With r²SCAN, we obtain for Ca3 Cd1 S4 (space group P-43m) an E_form of -1.79 eV/atom. Calculations on Be4 Ir1 V1 (space group P63mc) with r²SCAN yield an E_form of -0.52 eV/atom.